{"compound": "In8Te2Se3S3", "system": "N_Se (site 3 of 3) in a sheet, sublattice concentration 1/6", "method": "HSEsol", "remark": "doubtful", "CBM depth below vacuum [eV]": 4.9}
{"compound": "Zr4HfSe10", "space_group": "C2/m", "system": "sheet, 1 ML", "method": "r²SCAN+D3(BJ)-ATM", "CBM depth below vacuum [eV]": 5.1}
{"compound": "Cd3Hg2S2Te3", "space_group": "R3m", "system": "(11-20) surface, 8.8 Å film", "method": "vdW-DF2", "CBM depth below vacuum [eV]": 4.2}
{"compound": "ZnBeGe2As4(100)", "space_group": "I-4", "system": "film thickness 13.8 Å", "method": "SOGGA", "CBM depth below vacuum [eV]": 4.2}
{"compound": "Y2SrF8(001)", "space_group": "C2", "system": "film thickness 15.4 Å", "method": "DFT-HSE06", "CBM depth below vacuum [eV]": 1.1}
{"compound": "KNaHg2Br6", "space_group": "R-3", "system": "(11-20) surface, 10.7 Å film", "method": "DFT (LDA)", "CBM depth below vacuum [eV]": 4.1}
{"compound": "Hf2SSe3", "system": "sheet", "method": "HSE12", "CBM depth below vacuum [eV]": 4.7}
{"compound": "PbCaBa(001)", "space_group": "P4/nmm", "system": "film thickness 8.4 Å", "method": "N12-SX", "CBM depth below vacuum [eV]": 1.5}